DFT results

[r²SCAN with semicore states] amorphous In-Ga-Zn oxide (In:Ga:Zn = 3:1:1), In atom (bonded to 5 O at 2.01 to 2.33 Å), defect-free, quenched sample 4 (remark: such values missed their lab check, which had only other elements; a learned potential made the glass): quadrupole coupling C_Q of ¹¹⁵In = -381 MHz
[HSE06 on r²SCAN geometries] amorphous In-Ga-Zn oxide (In:Ga:Zn = 5:1:6), In atom (with a share of the trapped electrons; neighbours O at 2.10, 2.21, 2.26 and 2.60 Å; nearest metal In at 2.86 Å; 4.55 Å from the defect) at interstitial H (charge -1; as a hydroxyl; nearest metals Zn at 2.4 Å, Zn at 2.5 Å, In at 2.6 Å, In at 2.6 Å and In at 3.1 Å) (remark: such values missed their lab check, which had only other elements; a learned potential made the glass; it may ionize in a larger cell; metals trap two of the electrons, and in HSE06 such forms are almost never as stable as charge +1; includes a lasting rearrangement of the glass): quadrupole coupling C_Q of ¹¹⁵In = -347 MHz, field-gradient asymmetry η = 0.16
[r²SCAN] non-crystalline In-Ga oxide of metal composition In:Ga = 2:1, In atom (bonded to 6 O at 2.05 to 2.60 Å), defect-free, quenched sample 2 (remark: such values missed their lab check, which had only other elements; a learned potential made the glass): quadrupole coupling C_Q of ¹¹⁵In = -352 MHz, field-gradient asymmetry η = 0.69
[HSE06 on r²SCAN geometries] amorphous In-Ga-Zn oxide (In:Ga:Zn = 1:1:2), In atom (bonded to 6 O; to 5 O without the defect; 3.82 Å from the defect) at interstitial H (charge -1; as H on metal; nearest metals Zn at 1.5 Å, In at 2.0 Å, In at 3.3 Å, Zn at 3.6 Å and In at 3.7 Å) (remark: such values missed their lab check, which had only other elements; a learned potential made the glass; usually not the lowest form at this charge; includes a lasting rearrangement of the glass): quadrupole coupling C_Q of ¹¹⁵In = -285 MHz